Computed values

Within r2SCAN+rVV10, Ge3As2Se3 in P2, monoclinic is found to have a computed E_gap of 1.44 eV.